Q: What does r²SCAN+rVV10 give for the band of the rock of CH3 bonded to Si (mixed with the antisymmetric Si-C stretch of CH3 bonded to Si; motion of the slab's own bonds; the 3rd highest in wavenumber of 3 such; 10 modes per cell) on amorphous SiO2 with 2.1 OSiMe3/nm² and 2.1 OH/nm² (simulation cell of 1.5 nm²) (remark: such values missed their lab check in r2SCAN+rVV10; one small patch, and a learned potential made the glass; less sure, as it couples to atoms that were held)?
A: The intensity-weighted band centre (harmonic) is 692 cm-1 and the vibrational wavenumber in the harmonic approximation with hydrogen exchanged for deuterium is 565 cm-1.